Within HSE06, BaThO3 (Pnma) is found to have a calculated energy gap of 5.6 eV.
H in an interstitial position in Cs3As2I9 (#164) was studied in the study of a defect (r2SCAN+rVV10, against HSE06's band edges), where its ΔHf of the defect at EF = E_VBM + Eg/2 in its most favorable growth limit equals 1.30 eV.
Within HSE06, Ba11Te3Se6F4 (#166) is found to have a calculated lowest direct bandgap of 2.51 eV.
Within HSE06, 1T-PtS2 is found to have a calculated energy gap of 1.4 eV. As measured, it has a band gap of 0.95 eV (layer-type structure).
Y5Sn3 (P63/mcm) (no spin) was studied in r²SCAN, where its calculated energy gap equals 0.0 eV.
The (331) surface of LaLuCu2 (#225) was studied in r²SCAN, where its surface energy per unit area equals 1.1 J/m2.
Within r2SCAN+rVV10, PbSnO2 (#99) is found to have a magnetic moment per atom of 0.0 μB per atom.
the Sr–O complex in Al6Ga30N36 was studied in VASP (HSE06 on PBE+U geometries), where its Et − Ev equals 0.6823 eV, its log₁₀ of the hole capture rate constant equals -6.67 cm³/s, its DLTS peak position equals 317 K and its EPL equals 2.39 eV.
MgTe doped to 10^17.62 cm⁻³ with lithium and grown at 1000 °C with the anion chemical potential a fraction 0.31 of the way from the anion-poor to the anion-rich limit was studied in VASP (PBEsol) (remark: an upper limit), where its base-10 logarithm of the hole concentration per cm³ equals 0.0000.
Within HSE (32% exact exchange), Ge in Al28Ga20N48 at +1% strain is found to have an energy relative to the unstrained binaries of 8 meV per cation.
The (001) surface of Sc3Zr (#139) was studied in PBE, where its surface energy per unit area equals 1.2 J/m2.
Within r2SCAN+rVV10, Sr3Sn4S7 (#8) is found to have an average volume per atom of 26 Å³ per atom.
Within r²SCAN, half-Heusler TiIrSn is found to have a calculated energy gap of 0.0 eV.
Co2BeSi (#225) was studied in PBEsol, where its density equals 6.89 g/cm3 and its density of states at the Fermi level equals 0.34 per eV per atom.
Within our DFT code (PBEsol), Si: the Si(001) surface with 1 As, 1 P, 1 Si and 2 H added, structure 29b62d is found to have a total energy change from the initial state of 0.92 eV.
Within r2SCAN+rVV10, the (110) surface of chalcopyrite CuAlSe2 (#122) is found to have an IE (semilocal DFT) of 5.34 eV and an electron affinity χ from a semilocal functional of 3.82 eV.
The (100) surface of SrPd3 (#221) was studied in PBE, where its work function φ equals 2.6 eV.
Within r²SCAN, the (100) surface of MgGa (I41/a) is found to have a surface energy per unit area of 0.6 J/m2.
Hf5GaGe3 (P63/mcm) was studied in r²SCAN, where its magnetic moment per atom equals 0.0 μB per atom.
NaInI2 (#166) was studied in r2SCAN+rVV10, where its magnetic moment per atom equals 0.0 μB per atom.
Within RPBE, Os(0001) at +2% strain, 25 °C, 1000 Pa is found to have an energy of the most favorable exchange with the second layer of 0.00 eV and an activation barrier for OH + H of 0.86 eV.
Within VASP (PBEsol), CuInSe2, doped with 10^18.5 cm⁻³ Zn, grown at 550 °C with anion share 1 and copper share 1 (remark: a lower limit) is found to have a log10 dopant solubility [cm^-3] of 21.50.
Within r²SCAN, Ba2Ag2O3 (C2/m) is found to have a density of 5.62 g/cm3, a decomposition energy (negative if stable) of 96 meV/atom and an E_coh of 4.28 eV/atom.
Within our DFT code (PBEsol), WSe2: monolayer WSe2 with 3 Si added and 2 Se removed, structure c24371 is found to have a total energy change from the initial state of -1.51 eV.